HSE06+BSE predicts that orthorhombic N2SiZn (shear strain of +1.5% between the [001] and [100] directions) has a refractive index n at 589 nm with electron-hole interaction of 2.297. As measured, N2SiZn (Pna21) has a refractive index of 2.18 (film, at 676.4 nm, in the basal plane, TM guided mode, assumed to be n_y).
HSE06+BSE gives Hf2La2O7 (C2/m, #12) a refractive index n at 589 nm with electron-hole interaction of 1.954.